Calculated properties

GeO4Ti (P-3m1, No. 164), P-3m1 order with 25% unlike pairs | HSE06 hybrid DFT (remark: doubtful: it includes the strain energy of another functional's geometry) | energy relative to the P-6m2 order: 41.35 meV/atom
SnHgSe2, sheet | SCAN (remark: doubtful) | electron affinity: 4.2 eV
NbSSe3W (P3m1, No. 156) | optB88-vdW | energy of formation: -0.8 eV per atom
MgSe6Zn5 (Cm, No. 8) | MACE-MPA-0 (machine-learned potential) | energy of formation: -0.8 eV per atom
potassium tetrachloropalladate(II) (K2PdCl4) (P4/mmm, No. 123), +1.5% biaxial strain in the (001) plane | r2SCAN meta-GGA (remark: without LO-TO splitting) | top optical phonon: 320 cm⁻¹ [measured: unstrained K2PdCl4 (P4/mmm): highest zone-centre phonon 336 cm⁻¹ (vibrational spectroscopy)]
CoFe4Ni3 (I4/mmm, No. 139) | DFT (PBE) | net moment: 1.7 μB per atom
ordered PdNiSi0.5Ge1.5 (Pm, No. 6), +3% uniaxial strain along [100] | AM05 | density of states within about 0.2 eV of the Fermi level: 0.366 states/eV per atom
LaZrNO2 (Pmma) | SevenNet-l3i5 (machine-learned potential) | lowest optical phonon at the zone centre (negative if imaginary): -226.6 cm⁻¹
Se4SnW (P2/m, No. 10) | DFT-LDA | energy of formation: -0.3 eV per atom
CdS2Sn (R3m, No. 160), +0.75% uniaxial strain along [1-100] | PBE+D3(BJ) | mean transverse strain: -0.269 %
wurtzite aluminum antimonide, +0.75% biaxial strain in the (0001) plane | DFT (PBEsol) (remark: doubtful) | mean electronic relative permittivity: 11.83 | long-wavelength refractive index (mean over directions): 3.440 [measured: unstrained AlSb (cubic, F-43m): electronic permittivity 10.24; unstrained AlSb (zincblende, F-43m): refractive index 3.4 (300 K)]
germanium-III | HSE06 hybrid DFT (remark: doubtful: the step to a band edge, which was taken from another method's bands, may not hold here) | computed band gap: 0.8 eV